With HSE06-D3(BJ)//r2SCAN+rVV10, we obtain for the reaction O-[C3H9Si]* + MoCl5 → O-MoCl4* + [C3H9Si]Cl at a full inhibitor layer of (dimethylamino)trimethylsilane (bound by SiMe3(NMe2) + H* → SiC3H9* + C2H7N; 2.8 per nm²) on hydroxylated wurtzite ZnO(0001), with 5.6 bridging OH per nm² (1.44 nm² cell) (remark: not checked against measurements; a surface atom is drawn up, over an unknown barrier; its electronic state is in doubt; may be too low, as electrons probably enter the slab's coarsely sampled conduction band; other bonds change too; the polar slab has an unscreened field; the top may be a constrained point on the way into the layer) a TS energy relative to separated reactants of 1.30 eV.
Calculations on the reaction NiCp2 → Ni(C5H5)* + C5H5* (NiCp2 = bis(cyclopentadienyl)nickel) at a full inhibitor layer of (dimethylamino)trimethylsilane (bound by SiMe3(NMe2) → SiC5H14N* + ½ H2; 1.9 per nm²) on clean Ru(0001) surface (cell footprint 1.57 nm²) with rev-vdW-DF2//r2SCAN+rVV10 (remark: not checked against measurements; from a constrained structure, not a true saddle; the inhibitors move aside, over an unknown barrier; the top may be a constrained point on the way into the layer) yield a TS energy relative to separated reactants of 0.48 eV and a transition-state destabilization by the inhibitor (positive if raised), inhibited minus uninhibited surface at their respective best sites of 4.01 eV.
Calculations on the reaction Mo(CO)6 → Mo(CO)5* + CO* at a full inhibitor layer of thiophene (bound by thiophene → C4H3S* + ½ H2; 3.9 per nm²) on clean (100) surface of TiN (cell footprint 1.78 nm²) with r2SCAN+rVV10 (remark: not checked against measurements; from a constrained structure, not a true saddle; the inhibitors move aside, over an unknown barrier) yield a TS energy relative to separated reactants of 2.04 eV and a transition-state destabilization by the inhibitor (positive if raised), inhibited minus uninhibited surface at their respective best sites of 3.12 eV.
Calculations on the reaction Hf(NEtMe)4 → C12H31HfN4* + H* (by C-H scission; Hf(NEtMe)4 = tetrakis(ethylmethylamido)hafnium) at a full inhibitor layer of aniline (bound by aniline → C6H6N* + ½ H2; 2.7 per nm²) on clean W(110) surface (cell footprint 1.48 nm²) with r2SCAN+rVV10 (remark: not checked against measurements) yield a TS energy relative to separated reactants of -0.09 eV, a ΔE‡ (from the adsorbed state) of 0.95 eV and a transition-state destabilization by the inhibitor (positive if raised), inhibited minus uninhibited surface at their respective best sites of 3.32 eV.
Calculations on the reaction C8H17S* + H2 → OctSH + H* at a full inhibitor layer of 1-octanethiol (bound by OctSH → C8H17S* + ½ H2; 5.9 per nm²) on clean Mo(110) surface (cell footprint 1.54 nm²) with optB88-vdW//r2SCAN+rVV10 (remark: r2SCAN+rVV10 missed its lab check on layers' densities and losses; a higher saddle may lie on the way) yield a TS energy relative to separated reactants of 0.88 eV and a highest energy barrier from a minimum lying on the path itself of 1.80 eV.
With rev-vdW-DF2//r2SCAN+rVV10, we obtain for the reaction O-H* + Hf(NMe2)4 → O-Hf(NMe2)3* + HNMe2 (Hf(NMe2)4 = tetrakis(dimethylamido)hafnium) at a full inhibitor layer of bis(dimethylamino)dimethylsilane (bound by SiMe2(NMe2)2 + H* → SiC4H12N* + C2H7N; 1.8 per nm²) on amorphous Al2O3 with 7.2 OH/nm² (cell footprint 1.11 nm²) (remark: not checked against measurements; one patch of a glass that a learned potential made; the slab has a lower form; the top may be a constrained point on the way into the layer) a TS energy relative to separated reactants of -0.08 eV.
Calculations on the reaction [C2H3O2]* + MoCl5 → Cl* + [C2H3O2]MoCl4* at a full inhibitor layer of acetic acid (bound by AcOH + OH* → C2H3O2* + H2O; 4.1 per nm²), less one molecule per cell, on amorphous MoO3 with 4.1 OH/nm² (model of the native oxide on Mo) (cell footprint 1.46 nm²) with r2SCAN+rVV10 (remark: not checked against measurements; a structure isn't fully relaxed; an unconfirmed saddle; one patch of a glass that a learned potential made; the reference layer relaxed to a lower form) yield a TS energy relative to separated reactants of 0.40 eV.
Calculations on the reaction CoCp(CO)2 → Co(C5H5)(CO)* + CO* (CoCp(CO)2 = dicarbonyl(cyclopentadienyl)cobalt) at a full inhibitor layer of aniline (bound by aniline → C6H6N* + ½ H2; 5.4 per nm²) on clean Cu(111) surface (cell footprint 1.48 nm²) with rev-vdW-DF2//r2SCAN+rVV10 (remark: not checked against measurements; a surface atom is drawn up, over an unknown barrier; from a constrained structure, not a true saddle) yield a TS energy relative to separated reactants of 2.87 eV, a ΔE‡ (from the adsorbed state) of 3.23 eV and a transition-state destabilization by the inhibitor (positive if raised), inhibited minus uninhibited surface at their respective best sites of 3.47 eV.
Calculations on the reaction Ru(EtCp)2 → C14H17Ru* + H* (by C-H scission; Ru(EtCp)2 = bis(ethylcyclopentadienyl)ruthenium) at a full inhibitor layer of aniline (bound by aniline → C6H6N* + ½ H2; 3.0 per nm²), less one molecule per cell, on clean Rh(111) surface (cell footprint 0.99 nm²) with optB88-vdW//r2SCAN+rVV10 (remark: not checked against measurements; its electronic state is in doubt; r2SCAN+rVV10's magnetism here may be an artefact) yield a TS energy relative to separated reactants of -0.64 eV, a ΔE‡ (from the adsorbed state) of 0.59 eV, a transition-state destabilization by the inhibitor (positive if raised), inhibited minus uninhibited surface at their respective best sites of 0.73 eV and an E(adsorbed products) − E(separated reactants) of -1.13 eV.
Calculations on the reaction O-H* + HfCl4 → O-HfCl3* + HCl at a full inhibitor layer of methanethiol (bound by MeSH + OH* → CH3S* + H2O; 3.3 per nm²), less one molecule per cell, on amorphous HfO2 with 6.7 OH/nm² (cell footprint 1.19 nm²) with ωB97M-V//r2SCAN+rVV10 (remark: not checked against measurements; from a constrained structure, not a true saddle; one patch of a glass that a learned potential made) yield a TS energy relative to separated reactants of -0.69 eV and a transition-state destabilization by the inhibitor (positive if raised), inhibited minus uninhibited surface at their respective best sites of 0.92 eV.
With optB88-vdW//r2SCAN+rVV10, we obtain for the reaction MoCl5 → MoCl4* + Cl* at a full inhibitor layer of aniline (bound by aniline → C6H6N* + H*; 3.6 per nm²), less one molecule per cell, on bare Si-Co-Si-terminated CoSi2(111) surface (cell footprint 1.10 nm²) (remark: not checked against measurements; from a constrained structure, not a true saddle) a TS energy relative to separated reactants of -1.40 eV, a ΔE‡ (from the adsorbed state) of 0.64 eV and a transition-state destabilization by the inhibitor (positive if raised), inhibited minus uninhibited surface at their respective best sites of 0.88 eV.
With optB88-vdW//r2SCAN+rVV10, we obtain for the reaction O-H* + SiH2I2 → O-SiH2I* + HI at a full inhibitor layer of (dimethylamino)trimethylsilane (bound by SiMe3(NMe2) + H* → SiC3H9* + C2H7N; 2.8 per nm²), less one molecule per cell, on amorphous SiO2 with 4.1 OH/nm² (cell footprint 1.45 nm²) (remark: not checked against measurements; from a constrained structure, not a true saddle; one patch of a glass that a learned potential made; the slab has a lower form) a TS energy relative to separated reactants of 0.27 eV, a ΔE‡ (from the adsorbed state) of 0.95 eV and a transition-state destabilization by the inhibitor (positive if raised), inhibited minus uninhibited surface at their respective best sites of 0.13 eV.
With r2SCAN+rVV10, we obtain for the reaction Mo(C6H6)2 → Mo(C6H6)* + C6H6 on model of the native oxide film on cobalt, wurtzite CoO(0001) with bridging OH at a surface density of 5.7 nm⁻² (cell footprint 1.40 nm²) (remark: this method missed its lab check on barriers; a lower path may exist; a structure isn't fully relaxed) a TS energy relative to separated reactants of 0.16 eV.
Calculations on the reaction Hf(NMe2)4 → Hf(NMe2)3* + NMe2* (Hf(NMe2)4 = tetrakis(dimethylamido)hafnium) at a full inhibitor layer of aniline (bound by aniline → C6H6N* + ½ H2; 3.9 per nm²) on clean distorted cubic-phase TaN(100) (cell footprint 1.54 nm²) with optB88-vdW//r2SCAN+rVV10 (remark: not checked against measurements; a structure isn't fully relaxed; from a constrained structure, not a true saddle; its electronic state is in doubt; the ideal slab's distortion is peculiar to this cell) yield a TS energy relative to separated reactants of 3.19 eV, a ΔE‡ (from the adsorbed state) of 4.16 eV and a transition-state destabilization by the inhibitor (positive if raised), inhibited minus uninhibited surface at their respective best sites of 6.03 eV.
With HSE06-D3(BJ)//r2SCAN+rVV10, we obtain for the reaction [C6H5O]* + Hf(NMe2)4 → NMe2* + [C6H5O]Hf(NMe2)3 (Hf(NMe2)4 = tetrakis(dimethylamido)hafnium) at a full inhibitor layer of phenol (bound by phenol → C6H5O* + H*; 1.7 per nm²), less one molecule per cell, on NH2/NH-terminated amorphous Si3N4 (4.3 NH2/nm², 4.3 NH/nm²) (cell footprint 1.16 nm²) (remark: not checked against measurements; from a constrained structure, not a true saddle; its edge-sharing tetrahedra may be unusually reactive; one patch of a glass that a learned potential made; the slab has a lower form) a TS energy relative to separated reactants of 0.13 eV and a ΔE‡ (from the adsorbed state) of 1.36 eV.
With HSE06-D3(BJ)//r2SCAN+rVV10, we obtain for the reaction Si-H* + Ru(EtCp)2 → Si-Ru(EtCp)* + EtCpH (Ru(EtCp)2 = bis(ethylcyclopentadienyl)ruthenium) at a full inhibitor layer of butanethiol (bound by BuSH + NH2* → C4H9S* + NH3; 3.4 per nm²) on NH2- and H-passivated Si(100)-(2×1) with one of each on every dimer and the NH2 groups lined up on a single side of the row (cell footprint 1.18 nm²) (remark: not checked against measurements) a TS energy relative to separated reactants of 1.96 eV, a ΔE‡ (from the adsorbed state) of 2.66 eV, an E(adsorbed products) − E(separated reactants) of 1.68 eV and a ΔE, separated reactants → separated products of 1.16 eV.
With r2SCAN+rVV10, we obtain for the reaction [C5H7O2]* + Ru(tmm)(CO)3 → [C5H7O2]Ru(tmm)(CO)2* + CO (Ru(tmm)(CO)3 = tricarbonyl(trimethylenemethane)ruthenium) at a full inhibitor layer of acetylacetone (enol) (bound by Hacac + OH* → C5H7O2* + H2O; 2.5 per nm²), less one molecule per cell, on disordered RuO2 on Ru(0001) with an OH density of 3.8 nm⁻² (ruthenium native-oxide model) (cell footprint 1.57 nm²) (remark: not checked against measurements; a structure isn't fully relaxed; from a constrained structure, not a true saddle; one patch of a glass that a learned potential made; the true top may be higher) a TS energy relative to separated reactants of 2.07 eV.
With optB88-vdW//r2SCAN+rVV10, we obtain for the reaction [C4H7O]* + MoO2Cl2 → Cl* + [C4H7O]MoO2Cl* at a full inhibitor layer of butanal (bound by butanal → C4H7O* + ½ H2; 5.4 per nm²), less one molecule per cell, on clean Pt(111) surface (cell footprint 1.67 nm²) (remark: not checked against measurements; the reference layer relaxed to a lower form; the top may be a constrained point on the way into the layer) a TS energy relative to separated reactants of -0.07 eV.
With optB88-vdW//r2SCAN+rVV10, we obtain for the reaction MoO2Cl2 → MoOCl2(H)* + O* (in which the surface's Si-Ge bond parts, with what it took from the surface in brackets) at a full inhibitor layer of (dimethylamino)trimethylsilane (bound by SiMe3(NMe2) + H* → SiC3H9* + C2H7N; 3.3 per nm²), less one molecule per cell, on Si0.5Ge0.5(100) whose mixed Si-Ge dimers bear OH on Si and H on Ge, on alternating sides of the row (cell footprint 1.22 nm²) (remark: not checked against measurements; a structure isn't fully relaxed; from a constrained structure, not a true saddle; one random arrangement of the alloy) a TS energy relative to separated reactants of 0.41 eV, a ΔE‡ (from the adsorbed state) of 1.29 eV and a transition-state destabilization by the inhibitor (positive if raised), inhibited minus uninhibited surface at their respective best sites of 0.52 eV.
Calculations on the reaction MoF6 → MoF5* + F* on GaN(0001) with 3/4 ML OH and 1/4 ML H2O on the top-layer Ga atoms (cell footprint 1.05 nm²) with HSE06-D3(BJ)//r2SCAN+rVV10 (remark: r2SCAN+rVV10 missed its lab check on barriers; other bonds change too; the polar slab has an unscreened field; the saddle may be that of another motion; the slab has a lower form) yield a TS energy relative to separated reactants of -0.34 eV.
Calculations on the reaction Ru(tmm)(CO)3 → Ru(tmm)(CO)2* + CO (Ru(tmm)(CO)3 = tricarbonyl(trimethylenemethane)ruthenium) at a full inhibitor layer of (dimethylamino)trimethylsilane (bound by SiMe3(NMe2) + H* → SiC3H9* + C2H7N; 2.3 per nm²) on hydroxylated rutile SnO2(110), with 4.7 terminal OH and 4.7 bridging OH per nm² (cell footprint 1.29 nm²) with r2SCAN+rVV10 (remark: not checked against measurements; from a constrained structure, not a true saddle; sensitive to the slab's thickness) yield a TS energy relative to separated reactants of 4.21 eV, a ΔE‡ (from the adsorbed state) of 4.61 eV and a transition-state destabilization by the inhibitor (positive if raised), inhibited minus uninhibited surface at their respective best sites of 3.11 eV.
Calculations on the reaction Ru(tmm)(CO)3 → Ru(tmm)(CO)2* + CO* (Ru(tmm)(CO)3 = tricarbonyl(trimethylenemethane)ruthenium) on bare TiC(100) (1.21 nm² cell) with r2SCAN+rVV10 (remark: this method missed its lab check on barriers) yield a TS energy relative to separated reactants of -1.01 eV.
Calculations on the reaction Ru(cymene)(chd·H)* + H2 → RuH(cymene)* + chd·H2 on AlN(0001), with NH2 on three in four of the top Al atoms and NH3 on the rest, carrying the product of N-H* + Ru(cymene)(chd) → N-Ru(cymene)(chd·H)* (cell footprint 1.00 nm²) with HSE06-D3(BJ)//r2SCAN+rVV10 (remark: not checked against measurements; a higher saddle may lie on the way; a lower path may exist; the polar slab has an unscreened field; the precursor's own reaction is doubtful) yield a TS energy relative to separated reactants of 1.02 eV and a highest energy barrier from a minimum lying on the path itself of 0.20 eV.